Calculated properties

formula	symmetry	functional	remark	ρ [g/cm3]	mean NN distance [Å]	lattice constant a [Å]	cell length c [Å]	average distance from the Ag site to its 3 nearest neighbors [Å]
Ag2FeSe2O6	No. 166	DFT-PBEsol	not the ground state	6.091	1.898	5.563	16.04	2.496